1. Cu11NiPt4 (space group Fmmm, orthorhombic), neutral Cu monovacancy (V(Cu)) (site 3 of 5), 32-atom cell: r2SCAN+SOC density of states within about 0.4 eV of the Fermi energy 0.640 states/eV per atom